r²SCAN+rVV10 gives Pb4O8BP in P2_1/c a D_calc of 7.93 g cm⁻³, a signed distance to the hull of all other phases (positive above) of -5 meV/atom and a cohesive energy of 5.15 eV/atom.
r²SCAN+rVV10 gives Na2Mn2OS2 in I4/mmm a D_calc of 3.34 g cm⁻³, a signed distance to the hull of all other phases (positive above) of 14 meV/atom and a cohesive energy of 4.04 eV/atom.